First-principles data

[r2SCAN] amorphous 2:3:1 indium-gallium-zinc oxide, Ga atom (neighbours O at 1.80, 1.81, 1.89 and 1.90 Å; nearest metal Ga at 3.02 Å; 3.24 Å from the defect) at interstitial H (charge +1; as a hydroxyl; nearest metals Ga at 2.6 Å, In at 2.7 Å, In at 2.7 Å, Zn at 3.2 Å and Ga at 3.2 Å) (remark: not checked against measurements; a learned potential made the glass; includes a lasting rearrangement of the glass; without the cell's charged background, about 0.2 eV higher per unit of positive charge; with the core hole its sign may differ): initial-state Ga 1s core-level binding energy shift relative to the Ga average in the defect-free film = 0.63 eV, initial-state ΔBE(Ga 1s) vs. the same atom without the defect = 0.22 eV
[PBEsol] a single Y adatom on Cu(111) (remark: the same calculation in r2SCAN+rVV10 missed its lab check on metal adatoms): atomic adsorption energy with respect to the isolated atom (negative means binding) = -4.522 eV
[PBEsol] aluminium antimonide (AlSb) (space group F-43m), V_Sb, defect charge of +1 (remark: a lower structure may have been missed; this charge state may not be the stable one): aluminum–vacancy separation for the 2 closest aluminum atoms = 2.11 Å, vacancy–Al distance (3rd to 4th nearest Al atoms) = 3.13 Å
[vdW-DF2] W(NtBu)2(NMe2)2 adsorbed on bare Pt(111), coverage 0.60 × 10¹⁴ cm⁻², molecular state (remark: the same calculation in r2SCAN+rVV10 missed its lab check): adsorption energy (negative if bound) = -1.92 eV
[rev-vdW-DF2] loss of one O atom from adsorbed HCOOH to the Ir(111) surface, leaving CHOH* and O*, at a CH2CHCH2 precoverage of 2.9 per nm², simulation cell of 1.03 nm² in the surface plane (remark: this method missed its lab check on clean surfaces' barriers): reaction barrier measured from the adsorbed reactant = 0.92 eV, activation barrier for the back reaction starting from separately adsorbed products = 0.72 eV, ETS(covered) − ETS(clean), both relative to the gas phase = 0.12 eV
[r2SCAN] VSi2 (space group P6222), free-standing 1.17 nm diameter [2-1-10] nanowire, 39 atoms per repeat, as V13Si26, 300 K, current along the wire (remark: not checked against measurements; partly reconstructed from the ideal cut; magnetic here, unlike the bulk, perhaps spuriously): G_ball (ΔEF = -0.2 eV) = 4.30 G₀, G_ball (ΔEF = -0.1 eV) = 4.11 G₀, G_ball (ΔEF = +0.1 eV) = 3.17 G₀, G_ball (ΔEF = +0.2 eV) = 3.30 G₀
[transition-state theory on RPBE//r²SCAN+rVV10] −1.5% biaxially strained clean GaN(10-10), reaction NH3(g) → NH2* + H* (dissociative adsorption; NH2 goes to the Ga atom and H to the N atom) at two bonded surface atoms (bare Ga and bare N), 1.28 nm² slab cell (remark: r2SCAN+rVV10 missed its lab check on barriers): lg(k/s⁻¹), adsorbed state → TS, at 700 °C = 9.4, lg(k/s⁻¹), adsorbed state → TS, at 900 °C = 10.1, lg(k/s⁻¹), adsorbed state → TS, at 1100 °C = 10.6
[r²SCAN with HSE06 band edges] zinc-blende boron monophosphide (space group F-43m), K_B, at the chemical-potential limit giving the lowest formation energy, Δμ(K) = -0.59 eV, Δμ(B) = -0.41 eV (elemental references) (remark: not converged with the cell's size; not checked against measurements): defect formation energy ΔHD,q (q = +2, EF = EV) = 8.69 eV, defect formation energy ΔHD,q (q = +1, EF = EV) = 8.63 eV, defect formation energy ΔHD,q (q = 0, EF = EV) = 9.46 eV, defect formation energy ΔHD,q (q = -1, EF = EV) = 10.63 eV, defect formation energy ΔHD,q (q = -2, EF = EV) = 12.39 eV, defect formation energy E^f for a mid-gap Fermi level = 9.46 eV
[r²SCAN+rVV10] otherwise hydrogen-saturated 2×1 silicon (001) surface, loss peak (mostly the Si-H stretch of SiH bonded to three Si) in the infrared difference spectrum (after less before, reacting groups only, field normal to the surface, 20 cm-1 line width) of the step H2O(g) → OH* + H* (at the two atoms of one dimer (bare Si and bare Ge)), lateral cell size 2.4 nm² (remark: the product may have lower forms): harmonic wavenumber = 2157 1/cm
[HISS] monoclinic hafnium(IV) oxide, nearest-neighbor H_i–Sn_Hf pair, total magnetization (μB): 0 for q = +1, 1 for q = 0 (remark: one charge is never the lowest (negative U); such barriers missed their lab check, and real ones can be far lower): Marcus activation energy for electron capture by the defect in charge state +1 = 0.00 eV
[r²SCAN molecular dynamics] β-phase Si3N4(0001) with NH2 at 6.0 and NH at 6.0 per nm², following replacement of 4.0 NH2 per nm² with F, one impact of a neutral 50 eV Ar atom, incidence: normal, impact parameters: 1.43 Å (F, 0.2 Å deep) and 1.64 Å (H, 0.8 Å deep), slab temperature: 0 K, depth origin: topmost host atom, positive downward (remark: one trajectory, not a mean): projectile dNN (t = 0.8 fs) = 3.22 Å, projectile dNN (t = 5 fs) = 2.65 Å, projectile dNN (t = 9.2 fs) = 2.15 Å, projectile dNN (t = 13.4 fs) = 1.79 Å, projectile dNN (t = 17.8 fs) = 1.75 Å, projectile dNN (t = 23.7 fs) = 1.57 Å
[PBE0-D3(BJ)/SMD//B3LYP-D4] Cd-Se bond breaking by acid hydrolysis (H3O⁺, aqueous) in the Cd(OH)(H2O)2-SeH cluster model of CdSe, 3 more waters included explicitly, 1 mol dm⁻³ etchant, proceeds by hydrolysis (remark: this method missed its lab check; a structure keeps a stray imaginary mode; the metal has fewer neighbors than in many solids, so may react far more easily than its film; the metal may hold too few waters; ωB97M-V's barriers on metals are below measured ones): ΔG‡(25 °C, largest rise from reactants or any earlier minimum) = 51.4 kJ mol⁻¹, log10 of the reaction rate per bond in 1/s from the Eyring equation at 25 °C with 1 M etchant = 3.8
[r2SCAN] amorphous 2:1:2 indium-gallium-zinc oxide, O atom (bonded to 3 In and 1 Zn; 2.53 Å from the defect) at an O vacancy with one H 2.1 Å away (charge -1; as H on metal; the missing O was bonded to 3 In and 1 Zn; the metals nearest to the vacant site are Zn at 1.7 Å, In at 1.7 Å, In at 2.1 Å, In at 2.6 Å and Zn at 3.6 Å) (remark: such values missed their lab check; a learned potential made the glass; it may ionize in a larger cell; metals trap two of the electrons, and in HSE06 such forms are almost never as stable as charge +1): ¹⁷O quadrupolar coupling constant C_Q = -2.01 MHz, quadrupolar asymmetry = 0.87
[r²SCAN+rVV10] bare Rh(111), reaction Cl* + AlMe2* → AlMe2Cl (ligand's removal by a reducing agent's fragment; following AlMe2Cl → AlMe2* + Cl*; the grafted Al is bonded to three Rh of the surface), 0.99 nm² cell (remark: r2SCAN+rVV10's magnetism here may be an artefact): lower-bound estimate of the transition structure's imaginary frequency = 89 1/cm
[transition-state theory on HSE06-D3(BJ)//r²SCAN+rVV10 with a ωB97M-V cluster correction] (101)-oriented alpha-cristobalite SiO2 with a silanol number of 4.9 OH/nm2 (all single silanols), reaction O-Sn(NMe2)2(OH)* + H2O → O-Sn(NMe2)(OH)2* + HNMe2 (co-reactant's ligand exchange; following O-H* + Sn(NMe2)4 → O-Sn(NMe2)3* + HNMe2 and then O-Sn(NMe2)3* + H2O → O-Sn(NMe2)2(OH)* + HNMe2; the grafted Sn is bonded to one O of the surface), periodic cell with a 1.63 nm² cross section (remark: r2SCAN+rVV10 missed its lab check on barriers; the products lie above the transition state): log10 of the reaction rate per free site (s⁻¹) from the gas phase at 1 Torr and 100 °C = 4.7, log10 of the reaction rate per free site (s⁻¹) from the gas phase at 1 Torr and 200 °C = 3.7, log10 of the reaction rate per free site (s⁻¹) from the gas phase at 1 Torr and 300 °C = 3.1, log10 of the reaction rate per free site (s⁻¹) from the gas phase at 1 Torr and 400 °C = 2.7, log10(kf/s⁻¹) at 100 °C starting from the adsorbed pre-reaction complex = 7.0, log10(kf/s⁻¹) at 200 °C starting from the adsorbed pre-reaction complex = 8.0
[r2SCAN] amorphous Ga2O3, O atom (bonded to 3 Ga; to 2 Ga without the defect; 3.09 Å from the defect) at interstitial H (charge -1; as a hydroxyl; nearest metals Ga at 2.4 Å, Ga at 2.5 Å, Ga at 2.8 Å, Ga at 3.0 Å and Ga at 3.0 Å) (remark: not checked against measurements; a learned potential made the glass; metals trap two of the electrons; includes a lasting rearrangement of the glass; without the cell's charged background, about 0.2 eV higher per unit of positive charge; with the core hole its sign may differ): initial-state O 1s core-level binding energy shift relative to the O average in the defect-free film = -0.09 eV, initial-state ΔBE(O 1s) vs. the same atom without the defect = -0.35 eV